Calculated properties

| compound | space group | functional | remark | result |
|---|---|---|---|---|
| Pd2PtZnAl2 | Pmc21 | r2SCAN meta-GGA | - | ratio of the second-greatest to the greatest of the three principal plasma energies 0.98; share of sunlight that a flat surface absorbs 26 %; transmittance of daylight through a film 10 nm thick 58 %; plasmonic quality −ε1/ε2 at 800 nm 4.76; reflectance at 800 nm 92 %; contrast of the reflectance between polarisations at 800 nm 1 points |
| Mg2Hg | P4/nmm, #129 | r2SCAN meta-GGA | - | ratio of the second-greatest to the greatest of the three principal plasma energies 1; share of sunlight that a flat surface absorbs 19 %; transmittance of daylight through a film 10 nm thick 21 %; plasmonic quality −ε1/ε2 at 300 nm 2.17; reflectance at 300 nm 76 %; contrast of the reflectance between polarisations at 300 nm 5 points |
| Pr2SnSb4 | Immm | r2SCAN meta-GGA | - | ratio of the second-greatest to the greatest of the three principal plasma energies 0.97; share of sunlight that a flat surface absorbs 43 %; transmittance of daylight through a film 10 nm thick 27 %; plasmonic quality −ε1/ε2 at 633 nm 0.00; reflectance at 633 nm 51 %; contrast of the reflectance between polarisations at 633 nm 4 points |
| FeCo2Si6 | P-3m1, #164 | r2SCAN meta-GGA | - | ratio of the second-greatest to the greatest of the three principal plasma energies 0.85; share of sunlight that a flat surface absorbs 39 %; transmittance of daylight through a film 10 nm thick 60 %; plasmonic quality −ε1/ε2 at 555 nm 0.00; reflectance at 555 nm 27 %; contrast of the reflectance between polarisations at 555 nm 1 points |
| KPo4Te3 | R-3m, #166 | r2SCAN meta-GGA | - | ratio of the second-greatest to the greatest of the three principal plasma energies 1; share of sunlight that a flat surface absorbs 22 %; transmittance of daylight through a film 10 nm thick 11 %; plasmonic quality −ε1/ε2 at 633 nm 0.85; reflectance at 633 nm 81 %; contrast of the reflectance between polarisations at 633 nm 4 points |
| L12 LuAl3 | - | r2SCAN meta-GGA | - | ratio of the second-greatest to the greatest of the three principal plasma energies 1; share of sunlight that a flat surface absorbs 40 %; transmittance of daylight through a film 10 nm thick 12 %; plasmonic quality −ε1/ε2 at 350 nm 0.63; reflectance at 350 nm 64 %; contrast of the reflectance between polarisations at 350 nm 0 points |
| Zr3C2Cl2 | P6_3/mmc, #194 | r2SCAN meta-GGA | only rough, in a semimetal | ratio of the second-greatest to the greatest of the three principal plasma energies 1 |
| NiVOSeBr | Pmmn, #59 | r2SCAN meta-GGA | - | ratio of the second-greatest to the greatest of the three principal plasma energies 0.90; share of sunlight that a flat surface absorbs 74 %; transmittance of daylight through a film 200 nm thick 3 %; plasmonic quality −ε1/ε2 at 555 nm 0.00; reflectance at 555 nm 18 %; contrast of the reflectance between polarisations at 555 nm 6 points |
| Ag3In8Ga | P422, #89 | r2SCAN meta-GGA | - | ratio of the second-greatest to the greatest of the three principal plasma energies 1; share of sunlight that a flat surface absorbs 14 %; transmittance of daylight through a film 10 nm thick 16 %; plasmonic quality −ε1/ε2 at 633 nm 1.80; reflectance at 633 nm 86 %; contrast of the reflectance between polarisations at 633 nm 1 points |
| CsCl-type LiPb | - | r2SCAN meta-GGA | - | ratio of the second-greatest to the greatest of the three principal plasma energies 1; share of sunlight that a flat surface absorbs 5 %; transmittance of daylight through a film 10 nm thick 44 %; plasmonic quality −ε1/ε2 at 633 nm 11.92; reflectance at 633 nm 97 %; contrast of the reflectance between polarisations at 633 nm 0 points |
| Mg7Ga3 | P6_3mc, #186 | r2SCAN meta-GGA | - | ratio of the second-greatest to the greatest of the three principal plasma energies 0.83; share of sunlight that a flat surface absorbs 22 %; transmittance of daylight through a film 10 nm thick 14 %; plasmonic quality −ε1/ε2 at 300 nm 2.57; reflectance at 300 nm 80 %; contrast of the reflectance between polarisations at 300 nm 7 points |
| SrMg3Ag2 | P6/mmm, #191 | r2SCAN meta-GGA | - | ratio of the second-greatest to the greatest of the three principal plasma energies 0.74; share of sunlight that a flat surface absorbs 21 %; transmittance of daylight through a film 10 nm thick 41 %; plasmonic quality −ε1/ε2 at 350 nm 1.11; reflectance at 350 nm 61 %; contrast of the reflectance between polarisations at 350 nm 16 points |
| TaVMn2 | Fm-3m, #225 | r2SCAN meta-GGA | - | ratio of the second-greatest to the greatest of the three principal plasma energies 1; share of sunlight that a flat surface absorbs 39 %; transmittance of daylight through a film 10 nm thick 10 %; plasmonic quality −ε1/ε2 at 633 nm 0.00; reflectance at 633 nm 63 %; contrast of the reflectance between polarisations at 633 nm 0 points |
| NpMn2 | Fd-3m, #227 | r2SCAN meta-GGA | - | ratio of the second-greatest to the greatest of the three principal plasma energies 1; share of sunlight that a flat surface absorbs 36 %; transmittance of daylight through a film 10 nm thick 20 %; plasmonic quality −ε1/ε2 at 633 nm 0.54; reflectance at 633 nm 72 %; contrast of the reflectance between polarisations at 633 nm 0 points |
| MgTi5N6 | C2/m, #12 | r2SCAN meta-GGA | - | ratio of the second-greatest to the greatest of the three principal plasma energies 0.84; share of sunlight that a flat surface absorbs 38 %; transmittance of daylight through a film 200 nm thick 0.00 %; plasmonic quality −ε1/ε2 at 555 nm 0.28; reflectance at 555 nm 30 %; contrast of the reflectance between polarisations at 555 nm 6 points |
| LiAl4 | I4/m, #87 | r2SCAN meta-GGA | - | ratio of the second-greatest to the greatest of the three principal plasma energies 0.95; share of sunlight that a flat surface absorbs 16 %; transmittance of daylight through a film 10 nm thick 9 %; plasmonic quality −ε1/ε2 at 350 nm 2.91; reflectance at 350 nm 86 %; contrast of the reflectance between polarisations at 350 nm 0 points |